{"formula": "trigonal CuNiPdSn₂", "sg": "P3m1", "xc": "hybrid DFT (HSE06)", "E_f [eV/atom]": -0.29}
{"formula": "orthorhombic GeRh₄SiTi₂", "sg": "Cmmm", "xc": "DFT (r2SCAN)", "E_f [eV/atom]": -0.89}
{"formula": "hexagonal C₂MoSi", "sg": "P6₃mc", "xc": "DFT (r2SCAN)", "E_f [eV/atom]": 0.22}
{"formula": "Ba3MoO6", "sg": "C2/m", "xc": "hybrid DFT (HSE06)", "E_f [eV/atom]": -2.57}
{"formula": "tetragonal Au₃GeY", "sg": "P4mm", "xc": "AM05", "E_f [eV/atom]": -0.49}
{"formula": "Ba2Mg2SeS3", "sg": "Pmm2", "xc": "PET-MAD-S 1.6 (machine-learned potential)", "E_f [eV/atom]": -2.06}
{"formula": "trigonal ReS₃SeW", "sg": "P3m1", "xc": "RPA@r²SCAN", "E_f [eV/atom]": -0.61}
{"formula": "tetragonal AuCuHgS₄Sn", "sg": "I4̄", "xc": "DFT (PBEsol)", "E_f [eV/atom]": -0.23}
{"formula": "monoclinic Cl₄KRbTl₂", "sg": "P2/m", "xc": "DFT (r2SCAN)", "E_f [eV/atom]": -1.70}
{"formula": "tetragonal AuPdSn", "sg": "P4/nmm", "xc": "DFT (PBEsol)", "E_f [eV/atom]": -0.35}
{"formula": "CaPtP", "sg": "P-6m2", "xc": "OFR2", "E_f [eV/atom]": -1.16}
{"formula": "hexagonal AuCaSi₂", "sg": "P6₃/mmc", "xc": "hybrid DFT (HSE06)", "remark": "doubtful: it includes the strain energy of another functional's geometry", "E_f [eV/atom]": -0.23}
{"formula": "trigonal Ag₂CaGa₂Sr", "sg": "P3̄m1", "xc": "hybrid DFT (HSE06)", "E_f [eV/atom]": -0.35}
{"formula": "tetragonal AgGa₂Hf", "sg": "P4/mmm", "xc": "SCAN", "E_f [eV/atom]": -0.35}
{"formula": "trigonal AlCNW", "sg": "P3m1", "xc": "PET-OMat-S (machine-learned potential)", "E_f [eV/atom]": -0.26}
{"formula": "tetragonal Cd₂HgTe₄Zn", "sg": "I4̄", "xc": "DFT (PBEsol)", "E_f [eV/atom]": -0.32}